DFT results

HSE gives a C dangling bond (backed by three Si) with N in place of the C near the interface of SiO2 on the polar faces of 4H-SiC (0.9 Å into the 4H-SiC from interface 2, the C face, (000-1), of 4H-SiC against SiO2) (remark: one site in one model) a length of the N atom's shortest bond, to Si (charge state 0) of 1.768 Å.